DFT results

We ran r2SCAN+rVV10 on a-Se-As-Ge-P (18 at.% As, 16 at.% Ge and 7 at.% P, balance Se) (remark: a learned potential made the glass) and found that its cv (harmonic, 100 K) is 0.221 J/g·K, its cv (harmonic, 150 K) is 0.269 J/g·K, its cv (harmonic, 200 K) is 0.294 J/g·K, its cv (harmonic, 250 K) is 0.308 J/g·K, its cv (harmonic, 300 K) is 0.317 J/g·K and its cv (harmonic, 400 K) is 0.325 J/g·K. When a-W-Si (21 at.% Si, balance W) is calculated with r²SCAN (remark: a learned potential made the glass; some cells are partly ordered), the cv (harmonic, 100 K) is 0.103 J/g·K, the cv (harmonic, 150 K) is 0.127 J/g·K, the cv (harmonic, 200 K) is 0.140 J/g·K, the cv (harmonic, 250 K) is 0.148 J/g·K, the cv (harmonic, 300 K) is 0.153 J/g·K and the cv (harmonic, 400 K) is 0.158 J/g·K. When amorphous La51Ta49 oxide is calculated with r2SCAN+rVV10 (remark: a learned potential made the glass), the cv (harmonic, 500 K) is 0.352 J/g·K and the cv (harmonic, 600 K) is 0.362 J/g·K. We ran r2SCAN+rVV10 on a-SiC₀.₁₆₃ (mass density 2.503 g cm⁻³) (remark: a learned potential made the glass) and found that its cv (harmonic, 100 K) is 0.269 J/g·K, its cv (harmonic, 150 K) is 0.438 J/g·K, its cv (harmonic, 200 K) is 0.569 J/g·K, its cv (harmonic, 250 K) is 0.663 J/g·K, its cv (harmonic, 300 K) is 0.731 J/g·K and its cv (harmonic, 400 K) is 0.816 J/g·K. When a-Sb-S-Ge (32 at.% S and 19 at.% Ge, balance Sb) is calculated with r2SCAN+rVV10 (remark: a learned potential made the glass), the cv (harmonic, 100 K) is 0.202 J/g·K, the cv (harmonic, 150 K) is 0.241 J/g·K, the cv (harmonic, 200 K) is 0.262 J/g·K, the cv (harmonic, 250 K) is 0.273 J/g·K, the cv (harmonic, 300 K) is 0.280 J/g·K and the cv (harmonic, 400 K) is 0.287 J/g·K. We ran r²SCAN on a-Fe-P-Co (11 at.% P and 9 at.% Co, balance Fe) (remark: a learned potential made the glass) and found that its cv (harmonic, 100 K) is 0.244 J/g·K, its cv (harmonic, 150 K) is 0.334 J/g·K, its cv (harmonic, 200 K) is 0.382 J/g·K, its cv (harmonic, 250 K) is 0.409 J/g·K, its cv (harmonic, 300 K) is 0.425 J/g·K and its cv (harmonic, 400 K) is 0.443 J/g·K. We ran r2SCAN+rVV10 on amorphous Ta75Ba13Ge12 oxide (remark: a learned potential made the glass) and found that its cv (harmonic, 500 K) is 0.359 J/g·K and its cv (harmonic, 600 K) is 0.372 J/g·K. When a-Fe-B-Si (16 at.% B and 16 at.% Si, balance Fe) is calculated with r²SCAN (remark: a learned potential made the glass), the cv (harmonic, 100 K) is 0.236 J/g·K, the cv (harmonic, 150 K) is 0.344 J/g·K, the cv (harmonic, 200 K) is 0.411 J/g·K, the cv (harmonic, 250 K) is 0.454 J/g·K, the cv (harmonic, 300 K) is 0.481 J/g·K and the cv (harmonic, 400 K) is 0.514 J/g·K. When amorphous Ge23Sb6Se47S24 is calculated with r2SCAN+rVV10 (remark: a learned potential made the glass), the cv (harmonic, 100 K) is 0.226 J/g·K, the cv (harmonic, 150 K) is 0.279 J/g·K, the cv (harmonic, 200 K) is 0.308 J/g·K, the cv (harmonic, 250 K) is 0.325 J/g·K, the cv (harmonic, 300 K) is 0.335 J/g·K and the cv (harmonic, 400 K) is 0.347 J/g·K. We ran r2SCAN+rVV10 on amorphous In20Ge14Se50S16 (remark: a learned potential made the glass) and found that its cv (harmonic, 100 K) is 0.214 J/g·K, its cv (harmonic, 150 K) is 0.258 J/g·K, its cv (harmonic, 200 K) is 0.281 J/g·K, its cv (harmonic, 250 K) is 0.294 J/g·K, its cv (harmonic, 300 K) is 0.301 J/g·K and its cv (harmonic, 400 K) is 0.310 J/g·K. When a-In-Zn-Ge-O (cation ratio In:Zn:Ge = 77:13:10) is calculated with r2SCAN+rVV10 (remark: a learned potential made the glass), the cv (harmonic, 500 K) is 0.440 J/g·K and the cv (harmonic, 600 K) is 0.452 J/g·K. When amorphous In88Si6Sn6 oxide is calculated with r2SCAN+rVV10 (remark: a learned potential made the glass), the cv (harmonic, 100 K) is 0.167 J/g·K, the cv (harmonic, 150 K) is 0.241 J/g·K, the cv (harmonic, 200 K) is 0.298 J/g·K, the cv (harmonic, 250 K) is 0.339 J/g·K, the cv (harmonic, 300 K) is 0.369 J/g·K and the cv (harmonic, 400 K) is 0.407 J/g·K. When a-Hf₁₆.₅Zr₈.₄Si₆.₆Al₅.₁O₄₈.₈N₁₄.₆ is calculated with r2SCAN+rVV10 (remark: a learned potential made the glass), the cv (harmonic, 500 K) is 0.429 J/g·K and the cv (harmonic, 600 K) is 0.447 J/g·K. When amorphous silicon zinc oxide (Si₀.₆₅Zn₀.₃₅O₁.₆₅) is calculated with r2SCAN+rVV10 (remark: a learned potential made the glass), the cv (harmonic, 100 K) is 0.261 J/g·K, the cv (harmonic, 150 K) is 0.384 J/g·K, the cv (harmonic, 200 K) is 0.484 J/g·K, the cv (harmonic, 250 K) is 0.566 J/g·K, the cv (harmonic, 300 K) is 0.632 J/g·K and the cv (harmonic, 400 K) is 0.732 J/g·K. When amorphous Nb60Ti19Hf13Zr8 oxide is calculated with r2SCAN+rVV10 (remark: a learned potential made the glass), the cv (harmonic, 500 K) is 0.547 J/g·K and the cv (harmonic, 600 K) is 0.567 J/g·K. We ran r2SCAN+rVV10 on a-Al₂₄Si₁₈.₁O₂₉.₅N₂₈.₄ (remark: a learned potential made the glass) and found that its cv (harmonic, 100 K) is 0.197 J/g·K, its cv (harmonic, 150 K) is 0.362 J/g·K, its cv (harmonic, 200 K) is 0.511 J/g·K, its cv (harmonic, 250 K) is 0.638 J/g·K, its cv (harmonic, 300 K) is 0.741 J/g·K and its cv (harmonic, 400 K) is 0.892 J/g·K. We ran r²SCAN on a-La-Ni-P (44 at.% Ni and 6 at.% P, balance La) (remark: a learned potential made the glass) and found that its cv (harmonic, 500 K) is 0.254 J/g·K and its cv (harmonic, 600 K) is 0.255 J/g·K. When a-Zr-Ti-B (16 at.% Ti and 7 at.% B, balance Zr) is calculated with r²SCAN (remark: a learned potential made the glass; some cells are partly ordered), the cv (harmonic, 500 K) is 0.310 J/g·K and the cv (harmonic, 600 K) is 0.312 J/g·K. When amorphous Co72Ta12B11Fe5 is calculated with r²SCAN (remark: a learned potential made the glass), the cv (harmonic, 100 K) is 0.188 J/g·K, the cv (harmonic, 150 K) is 0.254 J/g·K, the cv (harmonic, 200 K) is 0.291 J/g·K, the cv (harmonic, 250 K) is 0.313 J/g·K, the cv (harmonic, 300 K) is 0.327 J/g·K and the cv (harmonic, 400 K) is 0.342 J/g·K. We ran r²SCAN on a-Si-W (44 at.% W, balance Si) (remark: a learned potential made the glass) and found that its cv (harmonic, 500 K) is 0.246 J/g·K and its cv (harmonic, 600 K) is 0.250 J/g·K. When amorphous Ni69Co25P6 is calculated with r²SCAN (remark: a learned potential made the glass; some cells are partly ordered), the cv (harmonic, 100 K) is 0.238 J/g·K, the cv (harmonic, 150 K) is 0.321 J/g·K, the cv (harmonic, 200 K) is 0.364 J/g·K, the cv (harmonic, 250 K) is 0.387 J/g·K, the cv (harmonic, 300 K) is 0.401 J/g·K and the cv (harmonic, 400 K) is 0.416 J/g·K. We ran r2SCAN+rVV10 on amorphous Si33Al28Mg23B16 oxynitride with 47% N (remark: a learned potential made the glass) and found that its cv (harmonic, 500 K) is 1.04 J/g·K and its cv (harmonic, 600 K) is 1.11 J/g·K. We ran r2SCAN+rVV10 on a-Se-Ge-As (31 at.% Ge and 19 at.% As, balance Se) (remark: a learned potential made the glass) and found that its cv (harmonic, 500 K) is 0.321 J/g·K and its cv (harmonic, 600 K) is 0.323 J/g·K. When amorphous Fe72B19Ti9 is calculated with r²SCAN (remark: a learned potential made the glass), the cv (harmonic, 100 K) is 0.240 J/g·K, the cv (harmonic, 150 K) is 0.340 J/g·K, the cv (harmonic, 200 K) is 0.400 J/g·K, the cv (harmonic, 250 K) is 0.437 J/g·K, the cv (harmonic, 300 K) is 0.461 J/g·K and the cv (harmonic, 400 K) is 0.489 J/g·K. When a-Si-Ba-O (cation ratio Si:Ba = 84:16) is calculated with r2SCAN+rVV10 (remark: a learned potential made the glass), the cv (harmonic, 100 K) is 0.238 J/g·K, the cv (harmonic, 150 K) is 0.351 J/g·K, the cv (harmonic, 200 K) is 0.445 J/g·K, the cv (harmonic, 250 K) is 0.522 J/g·K, the cv (harmonic, 300 K) is 0.587 J/g·K and the cv (harmonic, 400 K) is 0.687 J/g·K. When a-Si₂₃Ba₁₄B₄.₁O₄₄.₁N₁₄.₇ is calculated with r2SCAN+rVV10 (remark: a learned potential made the glass), the cv (harmonic, 100 K) is 0.209 J/g·K, the cv (harmonic, 150 K) is 0.293 J/g·K, the cv (harmonic, 200 K) is 0.361 J/g·K, the cv (harmonic, 250 K) is 0.418 J/g·K, the cv (harmonic, 300 K) is 0.464 J/g·K and the cv (harmonic, 400 K) is 0.533 J/g·K. We ran r²SCAN on amorphous Fe71B21Si8 (remark: a learned potential made the glass) and found that its cv (harmonic, 500 K) is 0.528 J/g·K and its cv (harmonic, 600 K) is 0.538 J/g·K. When a-SiB₀.₇₀₇N₀.₇₃₂ (mass density 2.800 g cm⁻³) is calculated with r2SCAN+rVV10 (remark: a learned potential made the glass), the cv (harmonic, 100 K) is 0.219 J/g·K, the cv (harmonic, 150 K) is 0.391 J/g·K, the cv (harmonic, 200 K) is 0.544 J/g·K, the cv (harmonic, 250 K) is 0.674 J/g·K, the cv (harmonic, 300 K) is 0.780 J/g·K and the cv (harmonic, 400 K) is 0.937 J/g·K. When amorphous Sn71Zr29 oxide is calculated with r2SCAN+rVV10 (remark: a learned potential made the glass), the cv (harmonic, 100 K) is 0.158 J/g·K, the cv (harmonic, 150 K) is 0.243 J/g·K, the cv (harmonic, 200 K) is 0.309 J/g·K, the cv (harmonic, 250 K) is 0.359 J/g·K, the cv (harmonic, 300 K) is 0.395 J/g·K and the cv (harmonic, 400 K) is 0.441 J/g·K. We ran r2SCAN+rVV10 on a-Te-Ge-As-Se (24 at.% Ge, 10 at.% As and 8 at.% Se, balance Te) (remark: a learned potential made the glass) and found that its cv (harmonic, 500 K) is 0.234 J/g·K and its cv (harmonic, 600 K) is 0.235 J/g·K. We ran r2SCAN+rVV10 on amorphous zirconium silicon yttrium oxide (Zr₀.₆₃Si₀.₂₉Y₀.₀₈O₁.₉₆) (remark: a learned potential made the glass) and found that its cv (harmonic, 500 K) is 0.612 J/g·K and its cv (harmonic, 600 K) is 0.638 J/g·K. When amorphous Ge47S29Te24 is calculated with r2SCAN+rVV10 (remark: a learned potential made the glass), the cv (harmonic, 500 K) is 0.329 J/g·K and the cv (harmonic, 600 K) is 0.331 J/g·K.